formula & method & minimum adatom–Rh distance in the ground-state adsorption geometry [Å] & adatom height at the lowest-energy site, relative to the outermost atom of the clean surface [Å] & Bader partial charge at the energetically preferred site [e] & magnitude of the Hirshfeld atomic spin population N↑ − N↓ of the adatom at the minimum-energy site [μ_B] \\
\hline
single Bi adatom on the Rh(110) surface & GGA-PBEsol & 2.78 & 1.53 & 0.39 & 0.00 \\